## Mn3Ge in P63/mmc
PBE results
formation enthalpy: -0.07 eV atom⁻¹

## GdBi2O4Cl in No. 123
r²SCAN results
shear modulus of elasticity: 38 GPa
E: 98 GPa